First-principles data

An ultrathin sheet of Bi2GeTe4 (+3% biaxial strain in its plane) was studied in PBE (remark: doubtful), where its ionization potential equals 4.75 eV.

Li9NP2 in R-3m, rhombohedral (-3% biaxial strain in the (10-10) plane) was studied in HSE06@PBE, where its calculated band gap equals 1.67 eV.

As measured, unstrained BaTiO3 (Pm-3m) has a band gap of 3.41 eV (thermal gap from high-temperature equilibrium conductivity (above 600 C), conductivity minimum vs PO2). Within GW (G₀W₀@PBE), cubic BaTiO3 in Pm-3m (+3% uniaxial strain along [111], other dimensions held) is found to have a calculated band gap of 2.94 eV.

CoGeW in P-62m, hexagonal was studied in PBEsol (remark: doubtful), where its density of states within about 0.2 eV of the Fermi level equals 1.169 states/eV per atom.

Within r2SCAN, SnSi4C3Ge2 in R3m (remark: doubtful: it includes the strain energy of another functional's geometry) is found to have a formation energy of 0.33 eV/atom.

Within LAK, InN2Sc in P4/mmm, tetragonal (remark: doubtful) is found to have a hole mass (harmonic mean over directions) of 0.548 m_e.

Fe4HfZr in F-43m, cubic was studied in PET-OMat-S (machine-learned potential), where its formation energy equals -0.30 eV/atom.

alpha-elemental tin in Fd-3m, cubic (at 3 GPa) was studied in r2SCAN, where its density of states within about 0.2 eV of the Fermi level equals 0.021 states/eV per atom.

sodium lanthanum disulfide (NaLaS2) in R-3m, rhombohedral was studied in PBE+D3(BJ) (remark: doubtful: it includes the strain energy of another functional's geometry), where its formation energy equals -2.00 eV/atom.

tetragonal lead(II) titanate in P4mm, tetragonal (-1.5% biaxial strain in the (110) plane) was studied in TPSS, where its calculated band gap equals 1.65 eV.

CaO8Sc2Si2 in P-3c1, trigonal was studied in PBE, where its lattice constant a equals 5.378 Å, its lattice constant c equals 15.47 Å, its density equals 2.692 g/cm³ and its mean distance to the nearest neighbour equals 1.748 Å.

Within PBEsol, As2CuNiSr in I-4m2, tetragonal (+1.5% uniaxial strain along [100]) is found to have a volume of 17.6 Å³/atom.

MoS7SeW3 in P3m1, trigonal was studied in SevenNet-0 (machine-learned potential) (remark: doubtful: it includes the strain energy of another functional's geometry), where its formation energy equals -0.85 eV/atom.

AgGe2O6Tl in R-3, rhombohedral was studied in SCAN (remark: doubtful), where its hole mass (harmonic mean over directions) equals 2.362 m_e.

InLi2O4Rh in P-3m1, trigonal was studied in MACE-MPA-0 (machine-learned potential), where its lowest optical phonon at the zone centre (negative if imaginary) equals -130.7 cm⁻¹.

Within PBEsol, Se4TiZr in P21/m, monoclinic is found to have a density of 5.957 g/cm³, a mean distance to the nearest neighbour of 2.602 Å, a lattice constant a of 6.771 Å, a lattice constant b of 3.784 Å, a lattice constant c of 10.43 Å and a β of the conventional cell of 108.3 °.

Al4Cu3Ni5 in P3m1, trigonal (at 15 GPa) was studied in EAM (force field), where its volume equals 11.6 Å³/atom.

scandium monotelluride (ScTe) in P63/mmc, hexagonal (started as P63/mmc) was studied in PET-OMAD-S (machine-learned potential), where its energy relative to the NiAs type structure equals 2.150 meV/atom.

When AlAs (zincblende, F-43m) is measured, the bulk modulus is 74 GPa. Within PBEsol, SC16 aluminium arsenide is found to have a bulk modulus of 72 GPa.

BiBr3 in P-31m was studied in r2SCAN+rVV10, where its electron effective mass equals 0.51 m_e.

A sheet of WSeS (+2.25% uniaxial strain along a shortest lattice vector) was studied in LAK, where its electron effective mass equals 0.31 m_e.

Fe3MnPd2Pt2 in Pmmm, orthorhombic (+2.4% uniaxial strain along [100]) was studied in MACE-MPA-0 (machine-learned potential), where its energy relative to the unstrained cell equals 3.169 meV/atom and its uniaxial stress, positive in tension equals 3.091 GPa.

tetragonal tungstia in P4/nmm, tetragonal (+0.75% uniaxial strain along [001]) was studied in r2SCAN+rVV10 (remark: doubtful), where its hole mass (harmonic mean over directions) equals 1.652 m_e.

Within PBE, CoCrO4 in Cmcm (+2.4% biaxial strain in the (010) plane, other dimensions held) is found to have a mean distance to the nearest neighbour of 1.723 Å, a shortest distance from Cr to its first shell of neighbours of 1.641 Å and a longest distance from Cr to its first shell of neighbours of 1.728 Å.